Computed values

[a mean-field microkinetic model on rev-vdW-DF2 (worse than guessing on published processes)] Ti(CH₃)Cl₃/SiH₃Cl thermal ALD process for TiSi₂ on Si-terminated C49 TiSi₂(021) (a < c < b setting), doses: 10 Pa for 2 s then 100 Pa for 10 s, with 5 s purges (remark: this model missed its lab check; the model has no sink for the precursor's carbon, so any that stays limits growth; no growth of TiSi2, with solid SiC favoured; that may be false, as this functional puts deposition too far uphill): net number of Si atoms deposited per unit area per cycle at 200 °C = 0.00 atoms/nm², net number of Ti atoms deposited per unit area per cycle at 200 °C = 0.00 atoms/nm², net number of Si atoms deposited per unit area per cycle at 300 °C = 0.00 atoms/nm², net number of Ti atoms deposited per unit area per cycle at 300 °C = 0.00 atoms/nm², net number of Si atoms deposited per unit area per cycle at 400 °C = 0.00 atoms/nm², net number of Ti atoms deposited per unit area per cycle at 400 °C = 0.00 atoms/nm²
[a mean-field microkinetic model on RPBE//rev-vdW-DF2 (worse than guessing on published processes)] thermal ALD of Ti5Si3 on Si/Ti-terminated Ti5Si3(0001) from TiCpCl3, then SiH4, then H2, doses: 10 Pa for 2 s then 100 Pa for 10 s then 100 Pa for 10 s, with 5 s purges (remark: this model missed its lab check; the model has no sink for the precursor's carbon, so any that stays limits growth; no growth of Ti5Si3; that may be false, as this functional puts deposition too far uphill): net number of Si atoms deposited per unit area per cycle at 100 °C = 0.00 atoms/nm², net number of Ti atoms deposited per unit area per cycle at 100 °C = 0.00 atoms/nm²
[a mean-field microkinetic model on rev-vdW-DF2 (worse than guessing on published processes)] thermal ALD WSi₂ film deposited on a tetragonal, Si-terminated WSi₂(112) substrate by pulsing W((CH₃)₃CN)2(N(CH₃)₂)2 before SiH₃CH₃ in each cycle, doses: 10 Pa for 2 s then 100 Pa for 10 s, with 5 s purges (remark: this model missed its lab check; growth from the precursor alone may be false; the model has no sink for the precursor's carbon, so any that stays limits growth; saturation is unsure, as dense layers rebuild the surface; no growth of WSi2, with solid Si3N4 favoured; that may be false, as this functional puts deposition too far uphill): net number of Si atoms deposited per unit area per cycle at 400 °C = 0.0080 atoms/nm², net number of W atoms deposited per unit area per cycle at 400 °C = 0.00 atoms/nm²